Computed values

At the GGA-PBEsol level, Lu$_{6}$Al$_{2}$O (Fm$\bar{3}$m) shows an average volume per atom of 21.4 A^3/atom.
At the PET-OMat-S (machine-learned potential) level, CoGe$_{2}$ (I4/mcm) shows an average volume per atom of 14.2 A^3/atom.
At the GGA-PBEsol level, Ga$_{3}$AlSb$_{2}$As$_{2}$ (Pmm2) shows an average volume per atom of 25.6 A^3/atom.
At the GGA-PBEsol level, Ti$_{2}$AlC MAX phase (P6$_{3}$/mmc) shows an average volume per atom of 13.6 A^3/atom.